Calculations on scandium trialuminide (space group Pm-3m, No. 221) (L12 phase, uniaxially compressed along [111] with the remaining stresses relaxed to zero) with GGA-PBEsol (remark: past the first instability in r2SCAN) yield a compressive Cauchy stress at a compressive strain of 14% of 34.0 GPa, a compressive Cauchy stress at a compressive strain of 16% of 37.6 GPa, a compressive Cauchy stress at a compressive strain of 18% of 40.7 GPa, a compressive Cauchy stress at a compressive strain of 19% of 41.8 GPa, a compressive Cauchy stress at a compressive strain of 20% of 40.9 GPa and a compressive Cauchy stress at a compressive strain of 22% of 35.1 GPa.
Calculations on ruthenium metal (space group Fm-3m, No. 225) (under uniaxial compression along [100], all other stress components relaxed) with RPBE (remark: past the first instability in r2SCAN) yield a compressive Cauchy stress at a compressive strain of 16% of 41.9 GPa.